Within PBEsol on HSE06 bands + SOC, AlBAs$_{2}$ (R3m, #160) ([1$\bar{1}$00] axis strained uniaxially by -3%) (remark: doubtful) is found to have an electron mobility at 300 K (along the stress) of 504.7 cm²/(V s), a hole mobility at 300 K (mean over directions) of 640.4 cm²/(V s), a hole mobility at 300 K (along the stress) of 1230 cm²/(V s) and a hole mobility at 300 K (across the stress, on average) of 345.7 cm²/(V s). Within PBEsol on HSE06 bands + SOC, InAlPAs (P3m1) (-4.5% uniaxial strain along [1-100]) (remark: doubtful) is found to have an electron mobility at 300 K (along the stress) of 117.6 cm²/(V s).